Q: What does r²SCAN+rVV10 give for H2 adsorbed on a full inhibitor layer of butanethiol (bound by BuSH + OH* → C4H9S* + H2O; 3.0 per nm²) on hydroxylated monoclinic ZrO2(-111), with 4.5 bridging OH per nm² (1.33 nm² cell) (remark: this method missed its lab check on layers' densities and losses; the reference surface relaxed to a lower form)?
A: The molecular E_ads, negative for exothermic adsorption is -0.11 eV.

Task: estimate the optB88-vdW//r²SCAN+rVV10 result for MoO2Cl2 adsorbed on a full inhibitor layer of 3-hexyne (bound by hexyne → C6H9* + ½ H2; 3.0 per nm²), less one molecule per cell, on clean platinum (111) surface (1.67 nm² cell) (remark: not checked against measurements).
Answer: molecular E_ads, negative for exothermic adsorption -1.22 eV